formula, symmetry, system, theory, calculated band gap [eV], experimental value
ZnGa2SeSTe2, P1, "-3% biaxial strain in the (100) plane, other dimensions held", HSE06, 2.26, -
Ni2Si2Ta, I4/mmm, -, LDA (VWN), 0.00, -
Ga5O4Y3, C2, -, r2SCAN, 0.00, -
AlB2-type MnB2, P6/mmm, +0.75% uniaxial strain along [1-100], EV93, 0.00, "unstrained MnB2 (P6/mmm): band gap 0 eV (a metal, no gap)"
Al2AsSb, P3m1, -, mBJ, 0.98, -
La2In3AgS8, Imm2, -, HISS, 1.46, -
HNa3Te, Pm-3m, -, r2SCAN, 3.42, -
C2TaTiV, C2, -, r2SCAN, 0.00, -
AlAs3GaY, C222_1, -, DSH, 1.90, -
HfFePt2, P4/mmm, -, r²SCAN+rVV10, 0.00, -
ScBr2Cl, P1, -, evGW@r²SCAN, 6.94, -
Al5As2Ga2Sb5, R3m, -, r2SCAN, 0.71, -
O2Sc2Se, P-3m1, uniaxial strain ε = -2% along [0001], rSCAN, 1.61, -
ordered Ta0.5Nb0.5Pd, P4mm, cell parameters taken from TaVPd2, r²SCAN+SOC, 0.00, -
ordered Mg0.5Cd0.5Se, P1, -, HSE06, 2.27, -
Be2C3, Pnnm, uniaxial strain ε = +2.4% along [010], DSH, 1.95, -